{"formula": "TiPd4", "sg": "#87", "case": "same cell size and shape as TiCu4", "xc": "HSE06", "density of states within about 0.2 eV of the Fermi energy [states/eV per atom]": 0.609}
{"formula": "Ga2Al3N3P2", "sg": "R3m", "xc": "HSE06", "density of states within about 0.2 eV of the Fermi energy [states/eV per atom]": 0.029}
{"formula": "V2W2CN", "sg": "#119", "xc": "TPSS", "density of states within about 0.2 eV of the Fermi energy [states/eV per atom]": 0.465}
{"formula": "platinum diantimonide", "sg": "#225", "xc": "PBEsol", "density of states within about 0.2 eV of the Fermi energy [states/eV per atom]": 0.325}